Calculated properties

Formula  System  Method  Remark  Fermi level relative to the valence band maximum [eV]  Blue shift of the absorption edge [eV]  Optical (conductivity) effective mass of electrons [m0]  Unscreened plasma energy ħω_p [eV]
InGaZnO4 (R3m) with Nb on 6.25% of the Zn sites (7.7×10²⁰ cm⁻³)  crystal with Ga and Zn in separate layers, periodic array of neutral dopants, at the undoped r2SCAN lattice, no spin-orbit coupling  LAK on r2SCAN geometries  the same calculation in HSE06 missed its lab check; dopant states pin the Fermi level, so the carrier count is an estimate  3.191  1.224  0.442  1.82